Calculated properties

Within HSE, TlSbF4 (space group P21/c) is found to have a high-frequency dielectric constant of 2.94, a RI of 1.72, a birefringence Δn of 0.069, a R (below Eg) of 0.069 and an electronic dipole polarizability of 10.0 Å³ per formula unit.
β-CdC2O4 was studied in r²SCAN, where its high-frequency dielectric constant equals 2.97, its phonon contribution to the static permittivity equals 3.82, its RI equals 1.72, its birefringence Δn equals 0.254, its R (below Eg) equals 0.070 and its electronic dipole polarizability equals 7.80 Å³ per formula unit.
Cu2SO4 (space group Fddd) was studied in HSE, where its high-frequency dielectric constant equals 3.32, its RI equals 1.82, its birefringence Δn equals 0.105, its R (below Eg) equals 0.085 and its electronic dipole polarizability equals 8.85 Å³ per formula unit.
pyrite-type CdS2 (space group Pa-3) was studied in HSE, where its high-frequency dielectric constant equals 6.14, its RI equals 2.48, its birefringence Δn equals 0.000, its R (below Eg) equals 0.181 and its electronic dipole polarizability equals 9.63 Å³ per formula unit.
Ca2RhNbO6 (space group P21/c) was studied in r²SCAN, where its high-frequency dielectric constant equals 6.40, its phonon contribution to the static permittivity equals 16.1, its RI equals 2.53, its birefringence Δn equals 0.064, its R (below Eg) equals 0.188 and its electronic dipole polarizability equals 18.0 Å³ per formula unit.
NASICON-type KZr2As3O12 was studied in r²SCAN, where its high-frequency dielectric constant equals 2.99, its phonon contribution to the static permittivity equals 7.31, its RI equals 1.73, its birefringence Δn equals 0.010, its R (below Eg) equals 0.072 and its electronic dipole polarizability equals 28.1 Å³ per formula unit.
Within r²SCAN and r²SCAN+rVV10, Mg2Al2Te2S3 (space group P-3m1) is found to have a high-frequency dielectric constant of 5.61, a phonon contribution to the static permittivity of 5.33, a RI of 2.37, a birefringence Δn of 0.145, a R (below Eg) of 0.165 and an electronic dipole polarizability of 31.2 Å³ per formula unit.
Na2UO5B (space group Cmcm) was studied in r²SCAN+U and HSE06, where its high-frequency dielectric constant equals 2.99, its phonon contribution to the static permittivity equals 9.70, its RI equals 1.73, its birefringence Δn equals 0.016, its R (below Eg) equals 0.071 and its electronic dipole polarizability equals 10.9 Å³ per formula unit.